ordered Sb2S1.5Se0.5Te [#160] (applied [11-20]–[1-100] shear of +5.4%) was studied in r2SCAN+D3(BJ), where its energy relative to the unstrained cell equals 6.154 meV/atom and its shear stress equals 1.320 GPa.
Within r2SCAN meta-GGA, ordered ZnS0.5Se0.5 [#156] (+1% (0001) biaxial strain, out-of-plane dimension fixed) is found to have an energy relative to the unstrained cell of 2.030 meV/atom and a mean in-plane stress, positive in tension of 1.622 GPa.
monoclinic gallium(III) oxide (under biaxial strain of -2.4% in the (100) plane) was studied in GFN1-xTB (tight binding), where its energy relative to the unstrained cell equals 6.585 meV/atom and its mean in-plane stress, positive in tension equals -4.088 GPa.
zinc sulphide (ZnS) [#160] (under biaxial strain of +1.5% in the (0001) plane) was studied in r2SCAN+D3(BJ)-ATM, where its energy relative to the unstrained cell equals 4.375 meV/atom and its mean in-plane stress, positive in tension equals 2.363 GPa.
Within r2SCAN meta-GGA, zinc-blende gallium nitride [#216] (under biaxial strain of -0.8% in the (001) plane) is found to have an energy relative to the unstrained cell of 1.292 meV/atom and a mean in-plane stress, positive in tension of -2.191 GPa.
Within PET-OMat-S+D3(BJ) (machine-learned potential), ordered Sc0.5Al0.5N [#115] (under biaxial strain of -2% in the (001) plane) is found to have an energy relative to the unstrained cell of 6.477 meV/atom and a mean in-plane stress, positive in tension of -4.361 GPa.
Within PET-OMat-S (machine-learned potential), GaAl2As2Sb [#119] (+1.5% [100] uniaxial strain) is found to have an energy relative to the unstrained cell of 1.600 meV/atom and a uniaxial stress, positive in tension of 1.312 GPa.
K4ZnSb2 [#166] (under biaxial strain of -1% in the (10-10) plane) was studied in vdW-DF-cx, where its energy relative to the unstrained cell equals 0.855 meV/atom and its mean in-plane stress, positive in tension equals -0.334 GPa.